Computed values

[B3LYP-D4/C-PCM] third reaction intermediate for HF2⁻-induced rupture of the Sc-O bond in a ScF2(H2O)-OSc(OH)2(H2O) cluster representing Sc2O3, in aqueous solution, 3 further explicit waters, etchant at 1 mol/L, a path on which the metal first binds the new group; at this point: with the bond whole and a new group other than water on the metal: Sc-O distance (bond to the leaving group) = 2.374 Å
[B3LYP-D4/C-PCM] first transition state, in water, for H2O2 cleaving the Sc-O bond of ScF2(H2O)-OSc(OH)2(H2O) (cluster representation of Sc2O3) without breaking its own O-O bond, 3 further explicit waters, etchant at 1 mol/L, a path on which the metal first binds the new group; at this point: Sc-O forms: Sc-O distance (bond to the leaving group) = 2.098 Å, magnitude of the imaginary frequency = 102 cm-1, Sc-O distance (forming bond) = 2.844 Å, angle between the forming bond and the bond to the leaving group = 73 degrees
[B3LYP-D4/C-PCM] the first transition state in the aqueous cleavage of the Sc-O bond of Sc(OH)2(H2O)-OSc(OH)2(H2O) (a cluster model of Sc2O3) by H2O2 (keeping its O-O bond), 3 further explicit waters, etchant at 1 mol/L, a path on which the metal first binds the new group; at this point: Sc-O forms: Sc-O distance (bond to the leaving group) = 2.115 Å, magnitude of the imaginary frequency = 93 cm-1, Sc-O distance (forming bond) = 2.766 Å, angle between the forming bond and the bond to the leaving group = 74 degrees
[B3LYP-D4/C-PCM] the second transition state in the aqueous cleavage of the Sc-O bond of ScCl2(H2O)-OSc(OH)2(H2O) (a cluster model of Sc2O3) by HF2⁻, 3 further explicit waters, etchant at 1 mol/L, a path on which the metal first binds the new group; at this point: Sc-F forms: Sc-O distance (bond to the leaving group) = 2.070 Å, magnitude of the imaginary frequency = 73 cm-1, Sc-F distance (forming bond) = 3.541 Å, angle between the forming bond and the bond to the leaving group = 74 degrees